According to r2SCAN, an O atom (bonded to 1 Ga and 3 Zn; to 2 Ga and 2 Zn without the defect; 2.93 Å from the defect) at an O vacancy holding one H (charge -1; as H on metal; the missing O was bonded to 1 In and 2 Zn; nearest metals Zn at 1.2 Å, In at 1.9 Å, Zn at 2.1 Å, Ga at 3.1 Å and Zn at 3.7 Å) in low-density a-InGaZnO4 (ρ = 5.53 g/cm³) (remark: not checked against measurements; a learned potential made the glass; metals trap two of the electrons, and in HSE06 such forms are almost never as stable as charge +1; includes a lasting rearrangement of the glass; without the cell's charged background, about 0.2 eV higher per unit of positive charge; with the core hole its sign may differ) has an initial-state O 1s binding energy relative to the average for oxygen in the defect-free film of 0.34 eV and an O 1s BE shift (initial state only, same atom, defective minus pristine) of 0.27 eV.